Calculated properties

SrRhAs (P6_3/mmc) by LDA -> lowest zone-center optical phonon frequency (negative if imaginary) 65.44 cm⁻¹
Cu2SnSSe2 (Cmc2_1) by PBEsol -> mean atomic volume 21.7 A^3/atom
MgSbO2F (P2_1/m) by LDA -> hole effective mass (harmonic mean over directions) 1.764 m_e
SiTe2 (I-42d), +0.8% strain applied along the [001] axis by PBEsol (remark: without LO-TO splitting) -> highest phonon wavenumber at q = 0 (without LO–TO splitting) 374 cm⁻¹
K2SnTeO6 (R3) by r2SCAN+D3(BJ) -> theoretical E_g^dir 3.453 eV
Pb3Sn2SeTe4 (R3m) by LDA (remark: doubtful: it includes the strain energy of another functional's geometry) -> E_form -0.36 eV atom⁻¹
ScBa2TaO6 (Amm2) by PBEsol -> mean atomic volume 13.8 A^3/atom
SO2 (Aea2), under an applied pressure of 1 GPa by LDA -> lowest zone-center optical phonon frequency (negative if imaginary) 79.34 cm⁻¹